{"formula": "O₆Pb₂SnTi", "sg": "P4/mmm", "xc": "PBE", "remark": "doubtful", "electron effective mass m* [m₀]": 0.42}